Simulation summary

| compound | space group | method | remark | energy of mixing from CaTe and ZnTe in the P63/mmc structure [meV/atom] |
|---|---|---|---|---|
| CaZnTe₂ | P3̄1m, no. 162 | HSE06 hybrid DFT | doubtful: the cell and its end members may not have kept one structure | 80.08 |